{"compound": "Pm-3m NbIr3(111) on P63/mmc WSe2(0001)", "method": "r2SCAN+rVV10", "shortest distance across [Å]": 2.53, "interface dipole [eV]": 1.04}
{"compound": "hexagonal CdSe(10-10)/SiC(110) [F-43m] stack", "method": "r2SCAN+rVV10 with HSE06 band edges", "valence offset (film less substrate) [eV]": 0.816, "conduction offset (film less substrate) [eV]": 0.0495}